With r2SCAN, we obtain for trigonal Ag$_{4}$Y$_{5}$KO$_{10}$ (space group P$\bar{3}$m1, trigonal) a theoretical E$_{gap}$ of 2.97 eV.